Within HSE06 hybrid DFT, LaY2LuO6 [P3m1] (-0.5% biaxial strain in the (0001) plane) is found to have a calculated lowest direct band-gap energy E_dir of 5.838 eV, an elastic strain energy of 0.618 meV per atom and a mean in-plane stress (negative in compression) of -1.420 GPa.

FeO2 (iron dioxide) [P42nm] (uniaxial ε_[100] = +1.6%, ε⊥ = 0) was studied in mTASK, where its largest single-site spin moment (m_max) equals 3.439 μ_B.

ScNiCuZn [F-43m] was studied in DFT-LDA, where its formation energy equals -0.35 eV/atom.

Within r2SCAN meta-GGA, PdPtNi2Ge2 [P4mm] is found to have a formation energy of -0.41 eV/atom.